First-principles data

1. adsorbed Zn monomer on ML 1T-SnS₂: r2SCAN+rVV10 (remark: this method missed its lab check on metal adatoms) adsorption energy from the free atom (negative if bound) -1.187 eV